Calculated properties

Q: What does r²SCAN+D3(BJ) give for an ultrathin sheet of In2S3 in R-3m (1-layer-thick film)?
A: The mean distance to the nearest neighbour is 2.573 Å, the height between the outermost atoms is 6.013 Å and the lattice constant a is 3.796 Å.

Q: What does LDA give for MoTiN2 (11-20) in P-6m2 (8.6 Å slab)?
A: The mean distance to the nearest neighbour is 2.030 Å, the distance between the film's outermost nuclei is 7.120 Å and the shortest distance between two atoms is 1.925 Å.

Task: estimate the PBE+D3(BJ) result for an ultrathin sheet of TiHf4S10 in C2/m (2 monolayers).
Answer: mean distance to the nearest neighbour 2.498 Å, height between the outermost atoms 8.713 Å and mean spacing of the layers 5.742 Å

Task: estimate the PBE result for the (010) surface of BiSI in Pnma (8.3 Å film).
Answer: mean distance to the nearest neighbour 2.707 Å, distance between the film's outermost nuclei 6.874 Å and shortest distance between two atoms 2.541 Å

Q: What does PBEsol give for half-Heusler NiScSb (110) (6.4 Å slab)?
A: The mean distance to the nearest neighbour is 2.531 Å, the distance between the film's outermost nuclei is 4.541 Å and the shortest distance between two atoms is 2.439 Å.

Task: estimate the PBE result for Ni3Pd2Co (010) in Amm2 (3.7 Å slab).
Answer: mean distance to the nearest neighbour 2.389 Å, distance between the film's outermost nuclei 2.079 Å and shortest distance between two atoms 2.291 Å

Task: estimate the PBE result for WNb2CN2 (11-20) in P3m1 (4.4 Å slab).
Answer: mean distance to the nearest neighbour 2.092 Å, distance between the film's outermost nuclei 2.862 Å and shortest distance between two atoms 2.025 Å

Q: What does PBEsol give for Zr2N (001) in P4_2/mnm (4.9 Å slab)?
A: The mean distance to the nearest neighbour is 2.120 Å, the distance between the film's outermost nuclei is 3.139 Å and the shortest distance between two atoms is 2.069 Å.

Task: estimate the PBEsol result for NiCoSi4 (101) in P4/mmm (9.2 Å slab).
Answer: mean distance to the nearest neighbour 2.288 Å, distance between the film's outermost nuclei 7.621 Å and shortest distance between two atoms 2.262 Å

Task: estimate the PBEsol result for IrRuSi4 (11-20) in R-3m (5.7 Å slab).
Answer: mean distance to the nearest neighbour 2.405 Å, distance between the film's outermost nuclei 3.872 Å and shortest distance between two atoms 2.387 Å

Q: What does PBE+D3(BJ) give for an ultrathin sheet of BiSbTe3 in R3m (3 monolayers)?
A: The mean distance to the nearest neighbour is 3.058 Å, the height between the outermost atoms is 27.66 Å and the mean spacing of the layers is 10.10 Å.

Q: What does PBE give for C11b Pd2Hf (110) (12.1 Å slab)?
A: The mean distance to the nearest neighbour is 2.741 Å, the distance between the film's outermost nuclei is 9.557 Å and the shortest distance between two atoms is 2.703 Å.